Computed values

tetragonal LiBeP (space group P4/nmm), Cu substituting for Be (Cu_Be); r2SCAN with HSE06 band edges; transition level above valence band (0/-1) 0.22 eV; transition level below conduction band (0/-1) 1.55 eV